Computed values

r2SCAN meta-GGA predicts that an O atom (bonded to 2 In and 2 Ga; 3.49 Å from the defect) at interstitial H (charge +1; as a hydroxyl; nearest metals Ga at 2.6 Å, Ga at 2.6 Å, Ga at 2.7 Å, Ga at 3.1 Å and In at 3.3 Å) in In-Ga-O in the amorphous phase (In:Ga at. ratio 1:2) (remark: not checked against measurements; a learned potential made the glass; includes a lasting rearrangement of the glass; without the cell's charged background, about 0.2 eV higher per unit of positive charge; with the core hole its sign may differ) has an initial-state chemical shift of the O 1s binding energy from its mean in the defect-free film of 0.10 eV and an initial-state ΔBE(O 1s) vs. the same atom without the defect of 0.30 eV.
r2SCAN meta-GGA predicts that an O atom (of a hydroxyl; neighbours Ga at 1.96 Å (which has 5 O), Ga at 1.97 Å (5 O); H at 1.005 Å; 1.01 Å from the defect) at interstitial H (charge +1; as a hydroxyl; nearest metals Ga at 2.3 Å, Ga at 2.4 Å, Ga at 2.5 Å, Ga at 2.6 Å and Ga at 3.4 Å) in Ga-Zn-O in the amorphous phase (Ga:Zn at. ratio 5:1) (remark: not checked against measurements; a learned potential made the glass; includes a lasting rearrangement of the glass; without the cell's charged background, about 0.2 eV higher per unit of positive charge; with the core hole its sign may differ) has an initial-state chemical shift of the O 1s binding energy from its mean in the defect-free film of 0.54 eV and an initial-state ΔBE(O 1s) vs. the same atom without the defect of 0.84 eV.
r2SCAN meta-GGA gives an O atom (bonded to 3 In and 1 Ga; 2.73 Å from the defect) at an O vacancy holding one H (charge +1; as H on metal; the missing O was bonded to 2 In, 1 Ga and 1 Zn; nearest metals Ga at 1.7 Å, In at 2.2 Å, In at 2.5 Å, Zn at 2.5 Å and Ga at 3.2 Å) in amorphous oxide with a metal composition of In:Ga:Zn = 2:1:3 (remark: not checked against measurements; a learned potential made the glass; without the cell's charged background, about 0.2 eV higher per unit of positive charge; with the core hole its sign may differ) an initial-state chemical shift of the O 1s binding energy from its mean in the defect-free film of 0.17 eV and an initial-state ΔBE(O 1s) vs. the same atom without the defect of 0.23 eV.
r2SCAN meta-GGA predicts that an O atom (bonded to 3 Ga; 3.40 Å from the defect) at an O vacancy (charge 0; the missing O was bonded to 1 In and 2 Ga; nearest metals Ga at 1.8 Å, In at 1.8 Å, Ga at 2.6 Å, Ga at 3.3 Å and Ga at 3.3 Å) in amorphous oxide with a metal composition of In:Ga:Zn = 1:4:1 (remark: not checked against measurements; a learned potential made the glass; with the core hole its sign may differ) has an initial-state chemical shift of the O 1s binding energy from its mean in the defect-free film of -0.34 eV and an initial-state ΔBE(O 1s) vs. the same atom without the defect of 0.07 eV.